Computed values

[r2SCAN+U] CoSiF6 [R-3]: average Co vibrational frequency ω_av = 215 cm-1, average Si vibrational frequency ω_av = 565 cm-1, average F vibrational frequency ω_av = 366 cm-1